Mg on Ru's site at the top of the slip by 1/3[1-100] on (0001) in ruthenium (P6₃/mmc, no. 194) was studied in PBEsol on r²SCAN geometries (remark: not checked against measurements; the reference site may not be converged), where its segregation energy at the site closest to the fault plane (negative = bound) equals -0.702 eV. the δ-Ni₂Si(100) slab in which one Si atom 3.1 Å below the Ni-terminated surface is replaced by Ru (shortest axis b, longest axis c) was studied in RPBE on rescaled rev-vdW-DF2 geometries (remark: the same calculation in rev-vdW-DF2 missed its lab check on pure metals; a whole plane shifted sideways, so it may depend on the slab's size; reference state: metastable, as a structure with a displaced host atom lies lower), where its seg. energy (ref. like site at depth 3.5 Å, negative favors this site) equals -0.18 eV. Within PBEsol on rescaled r²SCAN geometries (VASP), interstitial Ag at the coherent twin boundary on (111) in germanium (Fd-3m, no. 227) (defect charge of +1) (remark: not checked against measurements) is found to have a ΔE_seg, most favourable site in the fault, negative values favouring segregation of -0.167 eV. Within r2SCAN, Zr on Ru's site at the top of the slip by [001] on (110) in ruthenium aluminide (Pm-3m, no. 221) (remark: not checked against measurements; the reference site may not be converged; this method probably overstates the magnetism; the straight path's top, though a path that relaxes sideways is lower) is found to have a segregation energy at the site closest to the fault plane (negative = bound) of -0.412 eV. Within r²SCAN+rVV10 on rescaled rev-vdW-DF2 geometries, Ga incorporated at one Si lattice site in the surface plane of CoSi(100) with mixed Co–Si termination (remark: the same calculation in rev-vdW-DF2 missed its lab check on pure metals; the slab may have a lower magnetic state) is found to have a seg. energy (ref. like site at depth 4.4 Å, negative favors this site) of -0.37 eV. Within r²SCAN+rVV10 on rescaled rev-vdW-DF2 geometries, Ni-substituted Pd(100) (one host atom replaced in the top layer) (remark: the same calculation in rev-vdW-DF2 missed its lab check on pure metals; magnetic, but relaxed without spin; reference state: magnetic, but relaxed without spin) is found to have a seg. energy (ref. like site at depth 3.9 Å, negative favors this site) of 0.24 eV. Mg on In's site at the antiphase boundary on (110) in indium phosphide (F-43m, no. 216) (laterally displaced from the ideal structure, net charge -1 e (e > 0)) was studied in HSE06 on r²SCAN geometries (remark: not checked against measurements; the reference site may not be converged), where its segregation energy at the site closest to the fault plane (negative = bound) equals 0.481 eV and its segregation energy at the lowest-energy site near the fault (negative = bound) equals -0.067 eV. Mo on Au's site at the intrinsic stacking fault on (111) in gold (Fm-3m, no. 225) was studied in PBEsol on r²SCAN geometries (remark: not checked against measurements; this method finds another magnetic state), where its segregation energy at the site closest to the fault plane (negative = bound) equals 0.116 eV and its segregation energy at the lowest-energy site near the fault (negative = bound) equals 0.008 eV. La on Ir's site at the intrinsic stacking fault on (111) in iridium (Fm-3m, no. 225) was studied in r2SCAN (remark: not checked against measurements), where its segregation energy at the site closest to the fault plane (negative = bound) equals -0.497 eV. Within RPBE on r²SCAN geometries, Zr on Cu's site at the coherent twin boundary on (111) in Cu (Fm-3m) (remark: not checked against measurements) is found to have a segregation energy at the site closest to the fault plane (negative = bound) of 0.005 eV and a segregation energy at the lowest-energy site near the fault (negative = bound) of -0.017 eV. Within PBEsol on rescaled r²SCAN geometries (VASP), interstitial H at the intrinsic stacking fault on (111) in silicon (Fd-3m, no. 227) (defect charge of +1) (remark: not checked against measurements) is found to have a ΔE_seg, most favourable site in the fault, negative values favouring segregation of -0.034 eV. Sn-substituted Rh(110) (one host atom replaced in the top layer) was studied in rev-vdW-DF2 (remark: this method missed its lab check on pure metals; reference state: run without spin, though it may be magnetic), where its seg. energy (ref. like site at depth 5.2 Å, negative favors this site) equals -1.85 eV.